DFT results

GGA-PBEsol run on In₂Pd in C2/m, No. 12, substitutional Ge impurity at the In site (11-fold site), substitution level 1/24 finished: substitution energy E_sub = 0.26 eV
rMS-RPBEl run on VTaCSi in P-3m1, O substituting for C (next to 6 V), 1 in 8 finished: substitution energy E_sub = -1.21 eV
SOGGA run on Pd₅Ca₆ in C2/m, No. 12, substitutional Au impurity at the Pd site (site 1 of 3), substitution level 1/15 finished: substitution energy E_sub = -0.31 eV
HSE06 run on ZnPd₉Zr₂ in P4/mmm, No. 123, substitutional Sc impurity at the Zr site, substitution level 1/4 finished: substitution energy E_sub = 0.11 eV
r2SCAN+rVV10 run on Ir₃Fe in Pm-3m, No. 221, substitutional Rh impurity at the Ir site, substitution level 1/24 (remark: doubtful: it includes the strain energy of another functional's geometry) finished: substitution energy E_sub = -0.10 eV
OFR2 run on Al₂NiTi in P3m1, No. 156, substitutional Au impurity at the Ni site, substitution level 1/9 (remark: doubtful: it includes the strain energy of another functional's geometry) finished: substitution energy E_sub = 0.27 eV
r2SCAN+SOC run on Sn₃Pd₂RhY₃ in P31m, No. 157, substitutional Cd impurity at the Sn site, substitution level 1/9 (remark: doubtful: it includes the strain energy of another functional's geometry) finished: substitution energy E_sub = 0.88 eV
vdW-DF-cx run on LaAuSi in P-6m2, K substituting for La, 1 in 8 (remark: doubtful: it includes the strain energy of another functional's geometry) finished: substitution energy E_sub = 2.47 eV
optB88-vdW run on BaSrBiSbO6 in R3, Rb substituting for Ba, 1 in 4 (remark: doubtful: it includes the strain energy of another functional's geometry) finished: substitution energy E_sub = 3.88 eV
HSE06 run on PbTiO3 in C2/c, Sn substituting for Pb (site 2 of 2), 1 in 8 (remark: doubtful: it includes the strain energy of another functional's geometry) finished: substitution energy E_sub = -0.08 eV
SevenNet-0 (machine-learned potential) run on Al₂Cu₄Y in I4/mmm, No. 139, substitutional Ni impurity at the Cu site, substitution level 1/16 finished: substitution energy E_sub = -0.34 eV
vdW-DF3-opt2 run on ordered In₀.₄Ga₀.₆P₀.₄As₀.₆ in Cm, No. 8, substitutional Ge impurity at the In site (next to 3 As and 1 P), substitution level 1/6 (remark: doubtful: it includes the strain energy of another functional's geometry) finished: substitution energy E_sub = 0.63 eV
r²SCAN run on Al₂Ga₈Zn in Cmmm, No. 65, substitutional Sn impurity at the Al site, substitution level 1/6 finished: substitution energy E_sub = 0.36 eV
r2SCAN+rVV10 run on Y4Zr3O12 in P-1, Ta substituting for Zr (site 2 of 2), 1 in 6 (remark: doubtful: it includes the strain energy of another functional's geometry) finished: substitution energy E_sub = 3.24 eV
r2SCAN+D3(BJ)-ATM run on SnHgAg₂S₃Se in Cm, No. 8, substitutional P impurity at the S site (site 1 of 2), substitution level 1/12 (remark: doubtful: it includes the strain energy of another functional's geometry) finished: substitution energy E_sub = 1.38 eV
r2SCAN+rVV10 run on BaPd2Al in R-3m, Ga substituting for Al, 1 in 8 finished: substitution energy E_sub = 0.09 eV
PET-MAD-S 1.6 (machine-learned potential) run on Ti₃N in R-3c, No. 167, substitutional vanadium impurity at the Ti site, substitution level 1/24 finished: substitution energy E_sub = 0.49 eV
GGA-PBEsol run on TaZrHfS₆, substitutional As impurity at the S site (next to 1 Hf and 2 Zr) in a sheet, substitution level 1/18 finished: substitution energy E_sub = 2.14 eV
PET-OMat-S (machine-learned potential) run on MoAl4 in Cm, Ag substituting for Mo (11-fold site), 1 in 6 finished: substitution energy E_sub = 1.42 eV
LDA run on 4H-NbSe2 in P-6m2, P substituting for Se (site 1 of 4), 1 in 24 (remark: doubtful: it includes the strain energy of another functional's geometry) finished: substitution energy E_sub = 1.34 eV
HSE06 run on AgAl7 in Fm-3m, Sn substituting for Al (next to 2 Ag and 10 Al), 1 in 28 finished: substitution energy E_sub = 0.66 eV
GGA-PBEsol run on W2Mo in C2/m, Ta substituting for W (next to 6 Mo and 2 W), 1 in 16 finished: substitution energy E_sub = -0.54 eV
mBEEF run on Ir₄LaSe₈ in R-3m, No. 166, substitutional P impurity at the Se site (site 1 of 2), substitution level 1/16 (remark: doubtful: it includes the strain energy of another functional's geometry) finished: substitution energy E_sub = 0.08 eV
HSE06 run on La3Au2Ag3 in P31m, Li substituting for Au, 1 in 6 (remark: doubtful: it includes the strain energy of another functional's geometry) finished: substitution energy E_sub = 1.78 eV
HSE06 run on CaPd2GeSi in I4mm, Sn substituting for Si, 1 in 5 finished: substitution energy E_sub = 0.23 eV
optB88-vdW run on TiO₂-II in Pbcn, No. 60, substitutional La impurity at the Ti site, substitution level 1/8 (remark: doubtful: it includes the strain energy of another functional's geometry) finished: substitution energy E_sub = 2.27 eV
r²SCAN run on Sn₃HfS₇Te in P3m1, No. 156, substitutional Sc impurity at the Hf site, substitution level 1/4 (remark: doubtful: it includes the strain energy of another functional's geometry) finished: substitution energy E_sub = 0.47 eV
PET-OMat-S (machine-learned potential) run on YTiNO2 in I212121, As substituting for N, 1 in 8 finished: substitution energy E_sub = 4.17 eV
r2SCAN+rVV10 run on ordered BiSbSe₀.₅Te₂.₅ in C2/m, No. 12, substitutional Pb impurity at the Bi site, substitution level 1/6 finished: substitution energy E_sub = 0.14 eV
r²SCAN run on ZrMoS4 in P-3m1, N substituting for S (site 4 of 4), 1 in 32 (remark: doubtful: it includes the strain energy of another functional's geometry) finished: substitution energy E_sub = 2.24 eV
HSE06 run on ordered In₁.₅Al₀.₅NAs in Cm, No. 8, substitutional Ge impurity at the In site (next to 1 N), substitution level 1/12 finished: substitution energy E_sub = -0.31 eV
PET-OMAD-S (machine-learned potential) run on Cu₂MgBa in R-3m, No. 166, substitutional Pb impurity at the Mg site, substitution level 1/8 finished: substitution energy E_sub = -0.25 eV